Calculated properties

The reaction Si-N + H2O → Si-OH + H-N of one molecule with one Si-N bond in hydrogenated amorphous silicon carbonitride (a-SiCN:H, 39 at.% H, Si36N22C28H54 cell) (one bond chosen as representative, 1.72 Å long, coordination 4 N at the attacked Si and 3 Si at the leaving N, angles to the bond at that N 120° and 127°) was studied in PBE0-D3(BJ) on r2SCAN+rVV10 geometries (remark: the glass is a bond-switching model; the attacked bond doesn't fully break), where its calculated E_LUMO − E_HOMO at Γ for the TS cell equals 5.46 eV and its calculated Γ-point band gap of the product supercell equals 5.49 eV.